r2SCAN+rVV10 gives SnCoCa in P4/nmm an enthalpy of formation of -0.33 eV atom⁻¹.

PET-MAD-S 1.6 (machine-learned potential) gives Ca2CN2BrI in Cm an enthalpy of formation of -1.57 eV atom⁻¹.

DFT (LDA) gives V2CP MAX phase an enthalpy of formation of -0.80 eV atom⁻¹.

hybrid DFT (HSE06) gives SrO in P63/mmc (started as wurtzite) (remark: doubtful: it includes the strain energy of another functional's geometry) an enthalpy of formation of -2.73 eV atom⁻¹. As measured, SrO (NaCl type, Fm-3m) has a formation enthalpy of -592 kJ/mol (298 K).

DFT (r2SCAN) gives Sn4C3Ge in I-42m an enthalpy of formation of 0.70 eV atom⁻¹.

r2SCAN+rVV10 gives In3AsSb2 in P-4m2 (remark: doubtful: it includes the strain energy of another functional's geometry) an enthalpy of formation of -0.23 eV atom⁻¹.

hybrid DFT (HSE06) gives ordered Ba2Sb0.5P0.5 in P4/mmm an enthalpy of formation of -0.97 eV atom⁻¹.

DFT (LDA) gives GaIn2AsSb2 in I-4m2 an enthalpy of formation of -0.14 eV atom⁻¹.

OFR2 predicts that ScZrZn6 in P-6m2 (remark: doubtful: it includes the strain energy of another functional's geometry) has an enthalpy of formation of -0.31 eV atom⁻¹.

WC predicts that TaLaSrBaO6 in Cm (remark: doubtful: it includes the strain energy of another functional's geometry) has an enthalpy of formation of -3.14 eV atom⁻¹.

DFT (r2SCAN) predicts that CuScBaTe3 in P21/m has an enthalpy of formation of -1.36 eV atom⁻¹.

r2SCAN+SOC gives RhAgCu2 in Pmm2 an enthalpy of formation of 0.18 eV atom⁻¹.

hybrid DFT (HSE06) gives ordered ScZr0.5Ti0.5Ag4 in I4/mmm an enthalpy of formation of -0.17 eV atom⁻¹.

SevenNet-l3i5 (machine-learned potential) predicts that AuAgZn8 in P2/m has an enthalpy of formation of -0.06 eV atom⁻¹.

DFT (r2SCAN) gives ordered MgS0.8Se0.2 in I4/mmm an enthalpy of formation of -1.64 eV atom⁻¹.

DFT-PBEsol gives PbPtO4 in P2/m an enthalpy of formation of -0.73 eV atom⁻¹.